Calculated properties

WTeCl4 in P-1 was studied in r2SCAN+D3(BJ)-ATM, where its hole eff. mass (directional harmonic avg.) equals 1.639 m_0.